At the r2SCAN level, the neutral Xe_i defect in NaYbS2 (space group R-3m, No. 166) (28-atom supercell, elemental reference states) shows an E_f of 5.97 eV.

According to PBEsol, the Li_Ni defect (next to 4 Mn and 8 Ni) in MnFeNi6 (space group P4/mmm, No. 123) (8.33% Li-doped, under -2% (001) epitaxial strain) has an a of 3.429 Å, a c-axis lattice parameter of 7.166 Å, an average distance from the dopant site to its 12 nearest neighbors of 2.482 Å and a lattice volume change on a per-atom basis of 0.099 %.

According to MACE-MPA-0 (machine-learned potential), the neutral Li_i defect in Cd6S5Se (space group P3m1, No. 156) (36-atom supercell, elemental reference states) has an E_f of -0.69 eV.

According to r²SCAN+D4, the (100) surface plane of MgZn4O5 (space group C2/m, No. 12) (4.3 Å thin film) has a specific surface energy of 2.39 J/m2.

At the PBE level, the Nb_V defect in Ti2TaVSi4 (space group Pmm2, No. 25) (sublattice concentration 1/4) shows an a of 3.540 Å, a lattice constant b of 7.489 Å, a c-axis lattice parameter of 4.458 Å, an average distance from the dopant site to its 12 nearest neighbors of 2.820 Å and a lattice volume change on a per-atom basis of 1.212 %.

According to LDA, a sheet of 4Hb-TaSe2 (space group P63/mmc) (4 layers) has a DOS within ~0.2 eV of EF of 0.627 states/eV per atom.

At the PBE level, the Bi_Se defect in PbSnSSe (space group Pmm2, No. 25) (sublattice concentration 1/8) shows a computed energy gap between occupied and unoccupied states of 0.000 eV.

According to PBEsol+D3, the neutral S_In defect (next to 1 In, 1 Se and 2 Te) in In2Ga2S2TeSe (space group P31m, No. 157) (periodic cell with 24 atoms) (remark: doubtful) has a total spin moment per cell of 0.022 μ_B and a highest spin moment of any atom of 0.010 μ_B.

According to LDA, a nanosheet of SnSi3H (fluorine replacing the outermost hydrogen) has an electron affinity χ of 6.35 eV.

According to PBE, the (001) surface of AgCuF4 (space group P21/c) (11.4 Å film) (remark: doubtful: the gap is so narrow that the bands may be crossed or inverted) has a computed smallest direct gap of 0.063 eV.

According to PET-OMat-S (machine-learned potential), a neutral Se vacancy in Ge3SSeTe (space group P3m1) (24-atom cell, from the pure elements) has an E_f of 1.85 eV.

At the PBE+D3(BJ) level, a neutral Ga vacancy (site 2 of 2) in In2Ga2Se3Te (space group P3m1) (under -3% of biaxial strain in the (0001) plane (on the ordered crystal's own axes), 32-atom cell) shows an average outward relaxation of the first-neighbor shell around the defect of -0.552 Å and a maximum host-atom displacement of 1.171 Å.

According to r2SCAN, the (001) surface plane of MnP-type PtSi (5.9 Å thin film) has a specific surface energy of 1.58 J/m2.

According to PBEsol, the Zn_In defect (next to 3 As and 1 Sb) in In2AsSb (space group P3m1, No. 156) (Zn doping level: 12.5%) has a computed energy gap between occupied and unoccupied states of 0.000 eV.

At the r2SCAN level, the C_N defect in Li2MnN2 (space group P-3m1, No. 164) (C doping level: 6.25%) shows an a of 3.013 Å, a c-axis lattice parameter of 5.297 Å, an average distance from the dopant site to its 6 nearest neighbors of 2.009 Å and a lattice volume change on a per-atom basis of 0.777 %.

At the PBE level, ScIn2Ga3N6 (space group Cm) shows a hole eff. mass (directional harmonic avg.) of 0.460 mₑ, a Hill shear modulus of 65.10 GPa, a Hill Young's modulus EH of 169.9 GPa, a Hill-averaged Poisson ratio of 0.305, a longitudinal sound speed in the polycrystalline material of 6.336 km/s and a polycrystalline shear wave velocity of 3.357 km/s.

Experimentally, HfTiO4 (orthorhombic, Pbcn) has an optical gap of 3.42 eV (film, annealed, indirect allowed transition, XPS Hf:Ti 0.38:0.62, optical absorption). According to PBEsol, the (110) surface plane of HfTiO4 (space group C2/m, No. 12) (7.2 Å thin film) has a computed E_gap of 3.53 eV.

At the LDA level, the C_As defect in Al4P3As (space group Amm2, No. 38) (1-in-4 doping, with -1.2% equibiaxial strain parallel to (001)) shows an energy of substitution of 1.96 eV.

At the r²SCAN+D3(BJ) level, a nanosheet of orthorhombic WTe2 (1-layer slab) shows a cleavage energy Ecl of 0.42 J/m2.

According to RPBE, the (110) surface plane of PdAu (space group P4/nmm, No. 129) (8.1 Å thin film) has a DOS within ~0.2 eV of EF of 1.015 states/eV per atom.

According to PBE, the Sn_Al defect (site 2 of 2) in HgAl2Se4 (space group C2, No. 5) (25% Sn-doped, under +3% (110) epitaxial strain) has a computed widest band gap in the vicinity of the Fermi level of 0.698 eV and a computed energy gap between occupied and unoccupied states of 0.000 eV.

According to revPBE, the neutral V_Pd defect (next to 10 Ni and 2 Pd) in PdNi (space group C2/m, No. 12) (Ni-rich case, periodic cell with 24 atoms) (remark: doubtful: it includes the strain energy of another functional's geometry) has an E_f of 1.31 eV.

According to GFN1-xTB (tight binding), CuAgBr2 (space group P-4m2, No. 115) (remark: doubtful: the cell and its end members may not have kept one structure) has a formation energy referenced to the F-43m phases of AgBr and CuBr of -15.15 meV per atom.

At the PBE level, the (001) surface plane of AuZr2 (space group I4/mmm, No. 139) (22.8 Å thin film) shows a work function φ of 4.07 eV.